| formula | symmetry | system | theory | remark | result |
|---|---|---|---|---|---|
| SnGa2Mn2 | - | (0001)-oriented film, thickness ≈ 15 Å, indices referred to the ordered cell, Pb substituted for the outermost Ga | rev-vdW-DF2 | - | net magnetic moment μ 1.0 μB/atom |
| CdAg2GeTe4 | I-42m | substitutional antimony impurity at the germanium site (SbGe), 1-in-4 replacement | r2SCAN meta-GGA | - | lattice parameter a 6.403 Å; c 12.83 Å; average of the 4 shortest interatomic distances from the doping site 2.866 Å; relative variation of the volume per atom 1.895 % |
| Ni7PdFe4 | Cmmm | - | DFT (PBEsol) | - | atomic volume 11 Å3/atom |
| TiCu2Al | Fm-3m | V substituting for Ti, 25% V | GAM | - | D(E) averaged from about 0.4 eV below to about 0.4 eV above E_F 0.562 states/eV per atom; near-E_F spin polarization 29.19 %; maximum local spin moment 2.014 μ_B |
| SrBa3O3 | R3m | - | r2SCAN meta-GGA | - | atomic volume 30 Å3/atom |
| Cd4S3Se | R3m | - | HSE06 hybrid DFT | - | computed maximum gap around the Fermi energy 1.647 eV; computed energy gap between occupied and unoccupied states 1.647 eV |
| PbAg2Br4 | C2/m | (110) slab, 4.2 Å thick film | HSE06 hybrid DFT | - | computed E_g 2.6 eV |
| NdSF | P4/nmm | (001) surface, 6.8 Å film | MS0 | - | net magnetic moment μ 1.0 μB/atom |
| Nb3Se4 | P63/m | Co substituting for Nb, 1 in 12 | DFT (PBEsol) | - | D(E) averaged from about 0.4 eV below to about 0.4 eV above E_F 0.443 states/eV per atom; near-E_F spin polarization -9.39 %; net spin magnetisation per cell 1.301 μ_B; maximum local spin moment 1.218 μ_B |
| L12 Pt3Cr | Pm-3m | (111) slab, 8.9 Å thick film | r2SCAN meta-GGA | doubtful | D(E) averaged from about 0.2 eV below to about 0.2 eV above E_F 1.407 states/eV per atom |
| GaIn2Ag3Se6 | C2 | neutral selenium vacancy (VSe) (site 4 of 6), supercell size: 24 atoms | HSE06 hybrid DFT | - | computed maximum gap around the Fermi energy 1.643 eV; computed energy gap between occupied and unoccupied states 1.643 eV |
| ZnZr2N | R-3m | (11-20) slab, 9.8 Å thick film | vdW-DF-cx | - | D(E) averaged from about 0.2 eV below to about 0.2 eV above E_F 0.576 states/eV per atom |
| FeYC | P42/mmc | neutral yttrium vacancy (VY), relative to the pure elements, supercell of 24 atoms | DFT-LDA | doubtful: it includes the strain energy of another functional's geometry | E_f 6.8 eV |
| NpFe2Si2 | I4/mmm | - | DFT (PBEsol) | - | D(E) averaged from about 0.4 eV below to about 0.4 eV above E_F 1.742 states/eV per atom; near-E_F spin polarization 63.47 %; maximum local spin moment 3.066 μ_B |
| WNb5C3 | P3m1 | - | HSE06 hybrid DFT | - | D(E) averaged from about 0.4 eV below to about 0.4 eV above E_F 0.297 states/eV per atom |
| Pt3CoFe4 | C2/m | substitutional silver impurity at the platinum site (AgPt) (next to 4 Co and 8 Fe), 1-in-12 replacement | r2SCAN+rVV10 | doubtful: the cells may differ in a second way, such as a distortion that only some of them made, so their differences needn't come from the stated change | D(E) averaged from about 0.4 eV below to about 0.4 eV above E_F 0.569 states/eV per atom; near-E_F spin polarization -56.06 %; net spin magnetisation per cell 60.82 μ_B; maximum local spin moment 3.268 μ_B |
| Ga2In2N3As | Cm | neutral interstitial fluorine (F_i), relative to the pure elements, supercell of 32 atoms | PET-MAD-S 1.6 (machine-learned potential) | - | E_f -3.3 eV |
| Al6CuLa2Si4 | R-3m | - | optB88-vdW | - | D(E) averaged from about 0.4 eV below to about 0.4 eV above E_F 0.297 states/eV per atom |
| SC16 GaAs | - | substitutional vanadium impurity at the gallium site, 1-in-16 replacement | SevenNet-0 (machine-learned potential) | - | substitutional energy 0.9 eV |
| Mo2HfN3 | P6322 | (10-10) slab, 13.0 Å thick film | WC | - | D(E) averaged from about 0.2 eV below to about 0.2 eV above E_F 0.369 states/eV per atom |
| Mn2ErGe2 | I4/mmm | - | PET-OMat-S (machine-learned potential) | - | atomic volume 17 Å3/atom |
| IrV11 | C2/m | neutral vanadium vacancy (Vac_V) (site 4 of 5), in the vanadium-rich limit, using a cell of 24 atoms | PET-OMAD-S (machine-learned potential) | - | E_f 2.9 eV |
| ZnCd6MgSe8 | P-42m | neutral cadmium vacancy (VCd) (site 2 of 3), relative to the pure elements, supercell of 32 atoms | DFT (PBEsol) | doubtful | E_f 3.4 eV |
| Ca2AgGa5 | Cmcm | - | r2SCAN meta-GGA | - | atomic volume 21 Å3/atom |